DFT results

1. BiY3O4Se2 (Amm2, #38): r2SCAN+rVV10 heat of formation -2.85 eV/atom
2. Y-Ti-Cu compound YTiCu6 (Pmm2, #25): GGA-PBEsol heat of formation -0.12 eV/atom
3. ordered In0.125Ga0.875 (I4/mmm, #139): RPA@r2SCAN heat of formation 0.10 eV/atom
4. RaPbTeO6 (P312): r2SCAN+rVV10 heat of formation -1.68 eV/atom
5. francium gold selenide (FrAuSe) (Cmcm, #63): HSE heat of formation -0.81 eV/atom
6. radium chromium sulfide (RaCrS2) (P4/nmm, #129): GGA-PBEsol heat of formation -1.25 eV/atom
7. TaRb3S2Se2 (Fmm2, #42): r2SCAN+rVV10 (remark: doubtful: it includes the strain energy of another functional's geometry) heat of formation -1.42 eV/atom
8. scandium copper selenide (Sc2CuSe) (Cmcm, #63): r²SCAN heat of formation -1.05 eV/atom
9. lanthanum copper gallium germanide (LaCu2GaGe) (P4/nmm, #129): r²SCAN heat of formation -0.57 eV/atom
10. ordered Cs0.5Rb0.5Br0.5I0.5 (P4/mmm, #123): SevenNet-0 (machine-learned potential) heat of formation -1.74 eV/atom
11. Fe-In-Sn-Pb compound Fe6In2Sn3Pb (Imm2, #44): GGA-PBEsol (remark: not the ground state) heat of formation 0.05 eV/atom
12. Hf-Ru-Co-Al compound HfRuCoAl (F-43m, #216): GGA-PBEsol heat of formation -0.67 eV/atom
13. cesium palladium telluride (Cs2PdTe2) (Pbam, #55): MACE-MPA-0 (machine-learned potential) heat of formation -0.84 eV/atom
14. Hf-Cu compound HfCu2 (P6/mmm, #191): PET-OMat-S (machine-learned potential) heat of formation -0.15 eV/atom
15. Zr-Cu-Al compound ZrCuAl (P-62m, #189): BEEF-vdW (remark: doubtful: it includes the strain energy of another functional's geometry) heat of formation -0.41 eV/atom
16. ordered Hf0.75Zr1.25Au2In (Amm2, #38): GGA-PBEsol heat of formation -0.56 eV/atom
17. La-Ga compound La5Ga2 (Ibam, #72): HSE (remark: doubtful: it includes the strain energy of another functional's geometry) heat of formation -0.36 eV/atom
18. Ti-Co-Cu compound Ti2Co3Cu3 (Fmmm, #69): r²SCAN heat of formation -0.09 eV/atom
19. SrCaMgP2 (Cmc21): PET-OMat-S (machine-learned potential) heat of formation -1.08 eV/atom
20. magnesium nickel gold nitride (MgNi2AuN) (P4/mmm, #123): mBEEF (remark: doubtful: it includes the strain energy of another functional's geometry) heat of formation -0.25 eV/atom
21. yttrium manganese aluminum oxide (YMn3Al4O12) (Im-3, #204): HSE (remark: not the ground state) heat of formation -2.77 eV/atom
22. W4C3 (R-3m): r²SCAN heat of formation 0.17 eV/atom
23. strontium palladium arsenide (Sr3Pd2As3) (Cmcm, #63): PET-MAD-S 1.6 (machine-learned potential) heat of formation -1.11 eV/atom
24. CoPt3 (R-3m): mBEEF (remark: doubtful: it includes the strain energy of another functional's geometry) heat of formation -0.11 eV/atom